Calculated properties

Q: What does r²SCAN give for the (100) surface of lutetium aluminum garnet (Lu₃Al₅O₁₂) (remark: may be polar)?
A: The γ_surf is 2.6 J m-2.

Task: estimate the crystal optics for second-harmonic generation (r2SCAN+rVV10's bands, shifted to HSE06's gap) result for Ag₂BeSnS₄ [I4̄2m].
Answer: shortest phase-matched second-harmonic wavelength 1089 nm and birefringence at a wavelength of 1550 nm 0.064

Task: estimate the r²SCAN result for Ba₃BiN [P6₃/mmc].
Answer: shear modulus of elasticity 14 GPa and tensile modulus 36 GPa

Task: estimate the r²SCAN result for Cr3GaN [P-4m2].
Answer: formation energy per atom -0.4 eV/atom